## ordered In$_{0.5}$Al$_{0.5}$P$_{0.25}$As$_{0.75}$ in Cmm2, orthorhombic
HSE12 results
m$_{e}$*: 0.13 m_e

## MoSiGe in P3212
HSE06 results
median optical excitation energy: 3.309 eV